DFT results

Crystal & System & Method & Remark & Result \\
\hline
amorphous indium gallium zinc oxide with an atomic ratio of In:Ga:Zn = 2:1:2 & In atom (neighbours O at 2.07, 2.10, 2.12 and 2.20 Å; nearest metal In at 3.13 Å; 2.05 Å from the defect) with the most spin in its sphere at an O vacancy with one H 3.6 Å away (charge 0; as H on metal; the missing O was bonded to 1 In, 1 Ga and 1 Zn; the metals nearest to the vacant site are In at 1.9 Å, In at 2.0 Å, In at 2.1 Å, In at 3.3 Å and In at 3.8 Å) & HSE06 on r2SCAN geometries & not checked against measurements; a learned potential made the glass; this method's Ga and In couplings were 30 to 70% too small in two measured radicals; the isotropic part lacks core polarization; this form is never the stable one in HSE06 & isotropic ¹¹⁵In hyperfine coupling 2023 MHz; principal ¹¹⁵In hyperfine value (smallest in size) 1967 MHz; principal ¹¹⁵In hyperfine value (middle in size) 1970 MHz; principal ¹¹⁵In hyperfine value (largest in size) 2133 MHz \\
amorphous phase of InGaZnO$_4$ (3 K/ps quench) & In atom (neighbours O at 2.08, 2.11, 2.11, 2.16, 2.23 and 2.35 Å; nearest metal In at 3.20 Å; 3.78 Å from the defect) at an O vacancy holding one H (charge 0; as H on metal; the missing O was bonded to 1 In and 2 Ga; nearest metals Ga at 1.8 Å, Ga at 2.2 Å, In at 2.4 Å, In at 3.2 Å and In at 3.7 Å) & LAK on r2SCAN geometries & not checked against measurements; a learned potential made the glass; it may ionize in a larger cell; the isotropic part lacks core polarization; this form is never the stable one in HSE06 & isotropic ¹¹⁵In hyperfine coupling 68.6 MHz; principal ¹¹⁵In hyperfine value (smallest in size) 67.4 MHz; principal ¹¹⁵In hyperfine value (middle in size) 67.6 MHz; principal ¹¹⁵In hyperfine value (largest in size) 70.7 MHz \\
amorphous indium gallium zinc oxide with an atomic ratio of In:Ga:Zn = 2:3:1 & In atom (neighbours O at 1.99, 2.09, 2.13, 2.32 and 2.36 Å; nearest metal Zn at 3.10 Å; 4.96 Å from the defect) at an O vacancy with one H 2.3 Å away (charge 0; as H on metal; the missing O was bonded to 2 Ga and 1 Zn; the metals nearest to the vacant site are Ga at 1.6 Å, Zn at 2.6 Å, Ga at 2.9 Å, Zn at 3.4 Å and Ga at 3.4 Å) & DFT-r2SCAN & not checked against measurements; a learned potential made the glass; this method's Ga and In couplings were 30 to 70% too small in two measured radicals; the isotropic part lacks core polarization; this form is never the stable one in HSE06 & isotropic ¹¹⁵In hyperfine coupling 27.5 MHz; principal ¹¹⁵In hyperfine value (smallest in size) 27.2 MHz; principal ¹¹⁵In hyperfine value (middle in size) 27.5 MHz; principal ¹¹⁵In hyperfine value (largest in size) 27.8 MHz \\
amorphous indium gallium zinc oxide with an atomic ratio of In:Ga:Zn = 3:1:2 & In atom (neighbours O at 2.06, 2.10, 2.13, 2.13 and 2.17 Å; nearest metal Zn at 2.87 Å; 6.23 Å from the defect) at an O vacancy holding one H (charge 0; as H on metal; the missing O was bonded to 2 In and 1 Ga; nearest metals Ga at 1.8 Å, In at 2.4 Å, In at 2.5 Å, Ga at 3.1 Å and Zn at 3.2 Å) & HSE06 on r2SCAN geometries & not checked against measurements; a learned potential made the glass; it may ionize in a larger cell; this method's Ga and In couplings were 30 to 70% too small in two measured radicals; the isotropic part lacks core polarization; this form is never the stable one in HSE06 & isotropic ¹¹⁵In hyperfine coupling 86.0 MHz; principal ¹¹⁵In hyperfine value (smallest in size) 84.0 MHz; principal ¹¹⁵In hyperfine value (middle in size) 84.0 MHz; principal ¹¹⁵In hyperfine value (largest in size) 91.0 MHz \\
amorphous indium gallium zinc oxide with an atomic ratio of In:Ga:Zn = 2:1:3 & metal with the most spin at an O vacancy holding one H (charge 0; with one electron trapped on metals) & HSE06 on r2SCAN geometries & not checked against measurements; a learned potential made the glass; this method's Ga and In couplings were 30 to 70% too small in two measured radicals; the isotropic part lacks core polarization; such forms are almost never the stable ones; most sites may ionize in a larger cell; some sites aren't minima in HSE06; some sites have a separate and much higher structure than the next lower charge's & isotropic ¹¹⁵In hyperfine coupling (mean over 6 sites where that is In) 3528 MHz; isotropic ¹¹⁵In hyperfine coupling (lowest of 6 sites where that is In) 1757 MHz; isotropic ¹¹⁵In hyperfine coupling (highest of 6 sites where that is In) 5491 MHz; scatter (1σ) of the isotropic ¹¹⁵In hyperfine coupling (over 6 sites where that is In) 1482 MHz \\
amorphous indium gallium zinc oxide with an atomic ratio of In:Ga:Zn = 3:1:1 & In atom (neighbours O at 2.11, 2.16, 2.17, 2.17, 2.22 and 2.35 Å; nearest metal Zn at 2.95 Å; 3.39 Å from the defect) at an O vacancy with one H 2.4 Å away (charge 0; as H on metal; the missing O was bonded to 3 In and 1 Ga; the metals nearest to the vacant site are Ga at 1.6 Å, In at 2.3 Å, In at 2.5 Å, In at 3.6 Å and Ga at 3.8 Å) & DFT-r2SCAN & not checked against measurements; a learned potential made the glass; it may ionize in a larger cell; this method's Ga and In couplings were 30 to 70% too small in two measured radicals; the isotropic part lacks core polarization; this form is never the stable one in HSE06 & isotropic ¹¹⁵In hyperfine coupling 114 MHz; principal ¹¹⁵In hyperfine value (smallest in size) 109 MHz; principal ¹¹⁵In hyperfine value (middle in size) 110 MHz; principal ¹¹⁵In hyperfine value (largest in size) 124 MHz \\
amorphous In-Ga-Zn oxide (In:Ga:Zn = 10:1:1) & metal with the most spin at an O vacancy holding one H (charge 0; with one electron trapped on metals) & DFT-r2SCAN & not checked against measurements; a learned potential made the glass; this method's Ga and In couplings were 30 to 70% too small in two measured radicals; the isotropic part lacks core polarization; such forms are almost never the stable ones; most sites may ionize in a larger cell; some sites have a separate and much higher structure than the next lower charge's & isotropic ¹¹⁵In hyperfine coupling (mean over 6 sites where that is In) 4519 MHz; isotropic ¹¹⁵In hyperfine coupling (lowest of 6 sites where that is In) 1779 MHz; isotropic ¹¹⁵In hyperfine coupling (highest of 6 sites where that is In) 6703 MHz; scatter (1σ) of the isotropic ¹¹⁵In hyperfine coupling (over 6 sites where that is In) 1892 MHz \\
amorphous indium gallium zinc oxide with an atomic ratio of In:Ga:Zn = 3:2:1 & In atom (neighbours O at 2.12, 2.13, 2.15, 2.19, 2.36 and 2.53 Å; nearest metal In at 3.02 Å; 4.49 Å from the defect) at an O vacancy with one H 3.1 Å away (charge 0; as H on metal; the missing O was bonded to 2 In and 2 Ga; the metals nearest to the vacant site are Zn at 2.2 Å, In at 2.2 Å, In at 2.3 Å, In at 2.5 Å and Ga at 3.6 Å) & DFT-r2SCAN & not checked against measurements; a learned potential made the glass; it may ionize in a larger cell; this method's Ga and In couplings were 30 to 70% too small in two measured radicals; the isotropic part lacks core polarization; this form is never the stable one in HSE06 & isotropic ¹¹⁵In hyperfine coupling 186 MHz; principal ¹¹⁵In hyperfine value (smallest in size) 184 MHz; principal ¹¹⁵In hyperfine value (middle in size) 184 MHz; principal ¹¹⁵In hyperfine value (largest in size) 188 MHz \\
amorphous In-Ga-Zn oxide (In:Ga:Zn = 1:1:2) & In atom (neighbours O at 2.05, 2.09, 2.13, 2.16 and 2.18 Å; nearest metal Zn at 2.94 Å; 4.96 Å from the defect) at an O vacancy with one H 3.4 Å away (charge 0; as H on metal; the missing O was bonded to 2 Ga and 1 Zn; the metals nearest to the vacant site are Ga at 1.3 Å, Ga at 2.0 Å, Zn at 2.6 Å, Zn at 3.1 Å and Zn at 3.4 Å) & LAK on r2SCAN geometries & not checked against measurements; a learned potential made the glass; the isotropic part lacks core polarization; this form is never the stable one in HSE06 & isotropic ¹¹⁵In hyperfine coupling 75.2 MHz; principal ¹¹⁵In hyperfine value (smallest in size) 72.3 MHz; principal ¹¹⁵In hyperfine value (middle in size) 73.4 MHz; principal ¹¹⁵In hyperfine value (largest in size) 80.1 MHz \\
amorphous In-Ga-Zn oxide (In:Ga:Zn = 1:2:1) & In atom (neighbours O at 2.09, 2.12, 2.13, 2.16 and 2.34 Å; nearest metal Ga at 3.06 Å; 4.86 Å from the defect) at an O vacancy holding one H (charge 0; as H on metal; the missing O was bonded to 1 In, 1 Ga and 1 Zn; nearest metals Zn at 1.7 Å, Ga at 2.0 Å, In at 2.6 Å, Ga at 3.1 Å and Ga at 3.3 Å) & LAK on r2SCAN geometries & not checked against measurements; a learned potential made the glass; it may ionize in a larger cell; the isotropic part lacks core polarization; this form is never the stable one in HSE06 & isotropic ¹¹⁵In hyperfine coupling 218 MHz; principal ¹¹⁵In hyperfine value (smallest in size) 217 MHz; principal ¹¹⁵In hyperfine value (middle in size) 217 MHz; principal ¹¹⁵In hyperfine value (largest in size) 221 MHz \\
amorphous In-Zn oxide (In:Zn = 2:1) & In atom (neighbours O at 2.08, 2.14, 2.14, 2.19, 2.26 and 2.33 Å; nearest metal Zn at 3.04 Å; 3.87 Å from the defect) at an O vacancy with one H 3.1 Å away (charge 0; as H on metal; the missing O was bonded to 3 In and 1 Zn; the metals nearest to the vacant site are In at 1.8 Å, In at 2.2 Å, In at 2.2 Å, In at 3.4 Å and In at 3.5 Å) & DFT-r2SCAN & not checked against measurements; a learned potential made the glass; the structure isn't a minimum in HSE06; this method's Ga and In couplings were 30 to 70% too small in two measured radicals; the isotropic part lacks core polarization; this form is never the stable one in HSE06 & isotropic ¹¹⁵In hyperfine coupling -32.1 MHz; principal ¹¹⁵In hyperfine value (smallest in size) -31.7 MHz; principal ¹¹⁵In hyperfine value (middle in size) -31.9 MHz; principal ¹¹⁵In hyperfine value (largest in size) -32.6 MHz \\